Simulation summary

PBE gives Cu$_3$CoNi$_2$P$_3$ [Amm2, no. 38] (under biaxial strain of -1.5% in the (010) plane) a DOS(E$_F$) of 0.521 states/eV per atom and a strain-induced change in total energy of 3.829 meV/atom.